Calculated properties

1. polar orthorhombic (Pca21) HfO2 with Pr on 6.25% of the cation sites and compensating vacancies on 1.56% of the O sites, stress-free, one quasi-random Hf30Pr2O63 cell: r2SCAN+rVV10 (remark: not checked against measurements) direction-averaged optical permittivity 4.70
2. P42/nmc tetragonal ZrO2 containing 3.12% silicon on the metal sites, zero pressure, one Zr31SiO64 SQS: DFT (LDA) (remark: not checked against measurements) direction-averaged optical permittivity 5.55